DFT results

the gas-phase dissociative electron attachment e⁻ + TeBr(NH2) → TeBr + NH2⁻ by ωB97M-V//ωB97X-D3(BJ) (remark: not checked against measurements) → thermochemical threshold energy at 0 K 1.60 eV
the gas-phase dissociative ionization e⁻ + AlCl(NMe2) → AlCl + NMe2⁺ + 2 e⁻ by PBE0-D3(BJ)//ωB97X-D3(BJ) (remark: not checked against measurements; a ground state's spin is unsure; the ion is taken intact, though it has a lower isomer) → thermochemical threshold energy at 0 K 10.61 eV
reaction IrS2(g) + e⁻ → IrS⁺(g) + S(g) + 2e⁻ by B2GP-PLYP-D3(BJ)//ωB97X-D3(BJ) (remark: not checked against measurements) → thermochemical threshold energy at 0 K 13.05 eV
formation of the GeH3⁺/AlCl2⁻ ion pair in electron collisions with free Al(GeH3)Cl2 molecules by ωB97M-V//ωB97X-D3(BJ) (remark: not checked against measurements) → thermochemical threshold energy at 0 K 8.44 eV